Calculated properties

Compound	Space group	Method	Remark	Result
tetragonal Na5CuO2Te	P4/mmm, no. 123	r2SCAN	-	single-crystal elastic constant C11 65.6 GPa; single-crystal elastic constant C12 12.6 GPa; single-crystal elastic constant C13 24.6 GPa; single-crystal elastic constant C33 70.6 GPa; single-crystal elastic constant C44 11.4 GPa; single-crystal elastic constant C66 19.5 GPa
tetragonal Ca2CoAuN	P4/mmm, no. 123	r2SCAN	-	single-crystal elastic constant C11 142 GPa; single-crystal elastic constant C12 31.5 GPa; single-crystal elastic constant C13 39.7 GPa; single-crystal elastic constant C33 274 GPa; single-crystal elastic constant C44 35.3 GPa; single-crystal elastic constant C66 28.2 GPa
tetragonal CoPt4Be	P4/mmm, no. 123	r2SCAN	-	site-resolved magnetic moment (Co) 2.26 μB
tetragonal Mg3In12Sn	P4/mmm, no. 123	r2SCAN	-	shear modulus μ 6.5 GPa; Young modulus 18.6 GPa; Poisson coefficient 0.43; D_calc 6.54 g/cm3; bulk modulus B 44.8 GPa; universal anisotropy index A^U 0.55
hexagonal Ti15Si9C	P6_3mc, no. 186	r2SCAN	-	shortest Ti–C distance 2.16 Å; shortest Ti–Si distance 2.56 Å; Ti–Ti nearest-neighbor distance 2.57 Å
K2Cu3CoF12	P-1	r²SCAN+U	-	saturation magnetic polarisation J_s 0.094 T
Sm2MoO6	C2/c	r2SCAN	-	shear modulus μ 55.1 GPa; Young modulus 143 GPa; Poisson coefficient 0.30; D_calc 6.73 g/cm3; bulk modulus B 117 GPa; universal anisotropy index A^U 0.38
MgTi8O16	P1	r²SCAN+U	-	depth of the opposite-spin VBM below the overall VBM 2.78 eV; CBM offset between the two spin channels 0.07 eV
hexagonal MnRhGe	P-62m, no. 189	r2SCAN	metallic, and in good metals electrons carry most of the heat	ratio of bulk modulus to shear modulus 2.42; longitudinal acoustic velocity 5.36 km/s; shear wave velocity 2.77 km/s; average elastic wave velocity v_m 3.10 km/s; θ_D 376 K; glass limit of κ_lat 1.0 W m-1 K-1
tetragonal YAu2ZnAl	I-4m2, no. 119	r2SCAN	-	worst-axis ρ_0λ 14.6 ×10⁻¹⁶ Ω m²
rhombohedral NbSeBr	R3m, no. 160	r²SCAN shifted to the HSE06 gap	-	long-wavelength limit of the optical refractive index n_∞ 2.97; ion-clamped dielectric constant 8.83; index of refraction n for 589 nm light 2.94; optical anisotropy Δn in the long-wavelength limit 0.126; birefringence Δn at 589 nm 0.148; direct optical absorption onset E_onset at 1 μm⁻¹ 1.40 eV
tetragonal HgCdSe2	P-4m2, no. 115	r²SCAN+rVV10	-	shear modulus μ 13.4 GPa; Young modulus 37.1 GPa; Poisson coefficient 0.38; D_calc 6.81 g/cm3; bulk modulus B 53.6 GPa; universal anisotropy index A^U 1.4